Calculated properties

HgZn4S5 [R3m]; PBEsol; orientationally averaged effective hole mass (harmonic average): 0.451 m0
ordered Nb0.75Ta0.25Co3 [P4/mmm]; PET-OMat-S (machine-learned potential) (remark: without LO-TO splitting); highest Γ-point phonon frequency: 248 cm⁻¹
ordered Ta0.5Nb0.5O2 [Cmmm]; SevenNet-l3i5 (machine-learned potential); formation energy from the elements: -2.5 eV per atom
TiBiFe2O6 [R3]; revPBE; near-Fermi-level density of states (DOS, window half-width ≈ 0.2 eV): 0.727 states/eV per atom; spin polarization ratio near the Fermi energy: 23.56 %; maximum site-projected spin moment: 3.455 μB